According to r2SCAN+rVV10 with HSE06 band edges, Fm-3m Cu(110) on P31c Si3N4(10-10) (remark: this method failed a lab check: a barrier's change between two metals on one substrate) has an electron barrier of 3.87 eV and a hole barrier of 2.28 eV.
According to r2SCAN+rVV10, Fm-3m Pt(110) on Fd-3m SrPd2(110), fit 3 has a work of separation of 3.90 J/m², a shortest distance across of 2.70 Å and a contact potential of 1.62 eV.
At the r2SCAN+rVV10 with HSE06 band edges level, P42/nmc HfO2(100) on F-43m ScNiSb(110) shows a valence offset (film less substrate) of -4.95 eV and a conduction offset (film less substrate) of 0.997 eV.
According to r2SCAN+rVV10, Fm-3m Al(110) on Pnma YScO3(001) has a shortest distance across of 1.78 Å and an interface dipole of 0.828 eV.
According to r2SCAN+rVV10, R-3m Sr3P2O8(0001) on P4/nmm SmSF(001) has a work of separation of 0.315 J/m², a shortest distance across of 3.17 Å and an interface dipole of -0.735 eV.
According to r2SCAN+rVV10 with HSE06 band edges, P-3m1 Cs2PtC2(10-10) on P63/mmc MoSe2(0001) has a valence offset (film less substrate) of 1.28 eV and a conduction offset (film less substrate) of 1.40 eV.
According to r2SCAN+rVV10 with HSE06 band edges, F-43m CdTe(110) on I-42d ZnGeP2(110) has a valence offset (film less substrate) of -0.374 eV and a conduction offset (film less substrate) of -0.950 eV.
At the r2SCAN+rVV10 level, BiTaO4 (010) [Pnna] covered by Ni2Si (001) [Pnma] shows a shortest distance across of 1.63 Å and an interface dipole of 1.75 eV.